{"compound": "gaseous Ga2(C3H7S)6 (C3H7S has SMILES CC(C)[S-])", "system": "from the crystal with space group P-1, 1 formula unit per primitive cell, hypothetical packing copied from the Al analogue, an ordered model of a disordered crystal", "method": "rev-vdW-DF2", "lowest harmonic vibrational frequency [cm⁻¹]": 9}